DFT results

* KLiPaSe3 (potassium lithium protactinium selenide) [P21/m]: r²SCAN+rVV10 average QTAIM atomic volume of K 22.1 Å3, average QTAIM atomic volume of Li 3.6 Å3, average QTAIM atomic volume of Pa 21.6 Å3, average QTAIM atomic volume of Se 40.1 Å3
* HfPdCu4 [F-43m]: r2SCAN volume per atom 13.3 Å^3/atom
* Cu2 Ge1 S2 Se2 Zn1 [Pmn21]: r2SCAN B/G 2.20, longitudinal elastic wave velocity (vl) 4.85 km/s, vt 2.58 km/s, Debye-averaged speed of sound 2.88 km/s, Debye temperature θD 316 K, theoretical minimum κL 0.75 W/(m·K)
* TaCrSi [P-62m]: r2SCAN B0 240 GPa
* Fr3MgH5 (francium magnesium hydride) [I4/mcm]: r²SCAN+rVV10 average QTAIM atomic volume of Fr 43.0 Å3, average QTAIM atomic volume of Mg 7.1 Å3, average QTAIM atomic volume of H 17.7 Å3
* Ag1 As1 Li2 O4 [I-42m]: r2SCAN number of 4d electrons per silver atom in filled states 9.9, mean energy of the filled silver 4d states measured from the valence band edge -1.66 eV, number of 4s electrons per arsenic atom in filled states 0.5, mean energy of the filled arsenic 4s states measured from the valence band edge -9.25 eV, number of 4p electrons per arsenic atom in filled states 1.2, mean energy of the filled arsenic 4p states measured from the valence band edge -5.78 eV
* SrIrGaSn intermetallic [R3m]: r2SCAN DOS at the Fermi level 0.63 per eV per atom
* C8H11NO3S2 [P-1]: r²SCAN+rVV10 shifted to the HSE06 gap direct absorption onset at α = 1 μm⁻¹ 3.65 eV, calculated absorption onset relative to the band gap 0.04 eV, direct absorption onset at α = 10 μm⁻¹ 3.65 eV, linear absorption coefficient (direct transitions, 589 nm) 0.00 per μm, ideal PCE at 0.5 μm absorber thickness (direct transitions only) 0.7 %
* AuNb2Se4 (gold niobium selenide) [P3m1]: r²SCAN+rVV10 plasma frequency 2.43 eV, rms band velocity at the Fermi level 3.10 ×10⁵ m/s, interconnect figure of merit ρλ 26.3 ×10⁻¹⁶ Ω m², minimum plasma frequency 1.70 eV, largest intraband plasma frequency 2.73 eV, ρλ product along the best axis 21.0 ×10⁻¹⁶ Ω m²
* TlAgRe2O8 (thallium silver rhenium oxide) [C2/m]: r²SCAN+rVV10 E_form -1.50 eV per atom
* Cr2Co3Ir3 intermetallic [Pm]: r2SCAN magnetization 0.16 T, spin polarisation P(EF) -40 %
* Ba2 I2 O1 [Ibam]: r²SCAN+rVV10 B/G 2.61, longitudinal elastic wave velocity (vl) 2.88 km/s, vt 1.45 km/s, Debye-averaged speed of sound 1.62 km/s, Debye temperature θD 147 K, theoretical minimum κL 0.30 W/(m·K)
* CrCo5 intermetallic [Cm]: r2SCAN volume per atom 10.9 Å^3/atom
* C15H13ClN2O3 [P-1]: r²SCAN+rVV10 number of 2p electrons per carbon atom in filled states 2.7, mean energy of the filled carbon 2p states measured from the valence band edge -4.94 eV, number of 1s electrons per hydrogen atom in filled states 0.6, mean energy of the filled hydrogen 1s states measured from the valence band edge -6.03 eV, number of 2p electrons per oxygen atom in filled states 4.8, mean energy of the filled oxygen 2p states measured from the valence band edge -3.81 eV
* LiCo2P3O10 [P21/m]: r²SCAN+U modulus of rigidity 54.4 GPa, elastic modulus (E) 141 GPa, Poisson ratio 0.29, crystallographic density Dx 3.61 g/cm³, modulus of hydrostatic compression 112 GPa, universal elastic anisotropy (AU) 0.66
* K6Mg2O5 (potassium magnesium oxide) [C2/m]: r²SCAN shifted to the HSE06 gap n∞ 1.65, high-frequency dielectric constant ε∞ 2.71, n at 589 nm 1.69, long-wavelength Δn 0.051, Δn at 589 nm 0.059, V-number 17